formula	system	method	remark	result
otherwise H-covered Si(110)	reaction SiH2Cl2(g) → SiHCl2* + H* (dissociative adsorption) at two top atoms that surface each other across a trough (bare Si and bare Si), 1.25 nm² cell	transition-state theory on HSE06-D3(BJ)//r2SCAN+rVV10	r2SCAN+rVV10 missed its lab check on barriers; a barrierless path may exist	log rate (base 10, s⁻¹ per free site) with the gas at 1 Torr as the initial state, at 400 °C 4.5; log rate (base 10, s⁻¹ per free site) with the gas at 1 Torr as the initial state, at 600 °C 4.0; log rate (base 10, s⁻¹ per free site) with the gas at 1 Torr as the initial state, at 800 °C 3.7; log rate (base 10, s⁻¹ per free site) with the gas at 1 Torr as the initial state, at 1000 °C 3.5
α-cristobalite SiO2(101) with 4.9 single silanols per nm²	etch step (*O)3Si(OH) + FNO(g) → (*O)3SiF + OH(NO)(g) (FNO replacing OH), 1.63 nm² cell	transition-state theory on HSE06-D3(BJ)//r2SCAN+rVV10	r2SCAN+rVV10 missed its lab check on barriers; a lower path may exist	lg(r/s⁻¹) per free surface site at 25 °C, starting from the gas at a pressure of 1 Torr -7.1; lg(r/s⁻¹) per free surface site at 250 °C, starting from the gas at a pressure of 1 Torr -3.7; lg(r/s⁻¹) per free surface site at 600 °C, starting from the gas at a pressure of 1 Torr -1.7; log10 of the unimolecular rate constant in s⁻¹ at 25 °C, adsorbed state to transition state -1.5; log10 of the unimolecular rate constant in s⁻¹ at 250 °C, adsorbed state to transition state 4.2; log10 of the unimolecular rate constant in s⁻¹ at 600 °C, adsorbed state to transition state 7.2
Si0.5Ge0.5(100)-(2×1):H (one H per dimer atom)	etch step (*Ge)2Si(OH)2 + H2O(g) → (*Ge)Si(OH)3 + *GeH (H2O breaking the Si-Ge back bond; once the site has reacted with 1 H2O), cleavage of the 2.38 Å bond of the Si initially coordinated by O at 1.64 and 1.65 Å and Ge at 2.38 and 2.39 Å, cell area 1.22 nm²	transition-state theory on RPBE//r2SCAN+rVV10	r2SCAN+rVV10 missed its lab check on barriers; one random arrangement of the alloy	log10 of the rate of passage through the TS in s⁻¹ per free site from the gas-phase reactant at 1 Torr and 25 °C -17.1; log10 of the rate of passage through the TS in s⁻¹ per free site from the gas-phase reactant at 1 Torr and 250 °C -9.0; log10 of the rate of passage through the TS in s⁻¹ per free site from the gas-phase reactant at 1 Torr and 600 °C -4.7; common logarithm of the rate coefficient in s⁻¹ for crossing the barrier from the adsorbed state at 25 °C -9.2